First-principles data

- CaGeO5Si (C2/c, monoclinic), point defect Al_Si: r2SCAN with HSE06 band edges (remark: further charges may be stable) E(0/-) - E_VBM 1.41 eV, E_CBM - E(0/-) 4.31 eV
- Ca3Ge4 (P63/m), N on Ge's site, site 12i at 0.09 0.35 0.1: r2SCAN with HSE06 band edges (remark: further charges may be stable) E(+/-) - E_VBM 0.61 eV, E_CBM - E(+/-) 0.09 eV
- magnesium zinc selenide MgZnSe2 (Cm, monoclinic), point defect Se_Zn, crystallographic site 2a located at 0.75, 0, 0.25: HSE06 (remark: further charges may be stable) E(2+/+) - E_VBM 0.31 eV, E_CBM - E(2+/+) 2.68 eV, E(+/0) - E_VBM 0.78 eV, E_CBM - E(+/0) 2.21 eV, E(0/2-) - E_VBM 2.01 eV, E_CBM - E(0/2-) 0.98 eV
- calcium titanium oxide Ca2TiO4 (Pnma, orthorhombic), point defect Ti_Ca, crystallographic site 4a located at 0, 0, 0: HSE06 E(2+/+) - E_VBM 2.74 eV, E_CBM - E(2+/+) 3.09 eV, E(+/0) - E_VBM 4.60 eV, E_CBM - E(+/0) 1.23 eV
- scandium carbide Sc4C3 (I-43d, cubic), point defect Zn_Sc: HSE06 E(0/-) - E_VBM 0.00 eV, E_CBM - E(0/-) 1.01 eV
- C17H15CdNO6 (C2/c, monoclinic), point defect V_H, 8f site at (0.14, 0.41, 0.91): r2SCAN+rVV10 with HSE06 band edges E(+/0) - E_VBM 1.60 eV, E_CBM - E(+/0) 2.67 eV
- diamond cubic Si (Fd-3m, cubic), Zn_Si-In_Si pair: r2SCAN E(0/-) - E_VBM 0.17 eV
- magnesium cadmium zinc telluride MgCd2ZnTe4 (I-4, tetragonal), point defect V_Te: r2SCAN+rVV10 with HSE06 band edges E(2+/0) - E_VBM 0.83 eV, E_CBM - E(2+/0) 1.31 eV, E(0/2-) - E_VBM 1.93 eV, E_CBM - E(0/2-) 0.22 eV
- gallium aluminum nitride Ga3AlN4 (P-43m, cubic), point defect Mg_Al: HSE06 (remark: further charges may be stable) E(0/-) - E_VBM 0.44 eV, E_CBM - E(0/-) 3.19 eV
- 4H-CSi, point defect Re_C, crystallographic site 2a located at 0, 0, 0.19: r2SCAN with HSE06 band edges (remark: further charges may be stable) E(3+/2+) - E_VBM 0.41 eV, E_CBM - E(3+/2+) 2.73 eV, E(2+/+) - E_VBM 0.90 eV, E_CBM - E(2+/+) 2.24 eV, E(+/0) - E_VBM 1.94 eV, E_CBM - E(+/0) 1.20 eV
- CaMg3N4Si (I4_1/a, tetragonal), point defect V_Mg, 16f site at (0.02, 0.09, 0.06): HSE06 (remark: further charges may be stable) E(-/2-) - E_VBM 1.25 eV, E_CBM - E(-/2-) 2.45 eV
- pseudowollastonite-type BaGeO3 (C2/c, monoclinic), point defect As_Ge, 8f site at (0.12, 0.46, 0.25): HSE06 E(+/-) - E_VBM 3.79 eV, E_CBM - E(+/-) 1.63 eV
- Ba3SnTeS4 (Cmcm), La on Ba's site, site 4c at 0 0.05 0.25: r2SCAN+rVV10 with HSE06 band edges E(+/-) - E_VBM 1.77 eV, E_CBM - E(+/-) 0.98 eV
- Ta2RuPtSn2 intermetallic (I-42d, tetragonal), point defect H_i: r2SCAN with HSE06 band edges E(+/-) - E_VBM 1.25 eV, E_CBM - E(+/-) 0.20 eV
- 2-MnP4 (P-1), As on P's site, site 2i at 0.3 0.65 0.42: r2SCAN with HSE06 band edges E(0/-) - E_VBM 1.27 eV, E_CBM - E(0/-) 0.27 eV
- Ga2GeO5 (Cmcm), Si on Ga's site: r2SCAN with HSE06 band edges E(+/0) - E_VBM 4.53 eV, E_CBM - E(+/0) 0.02 eV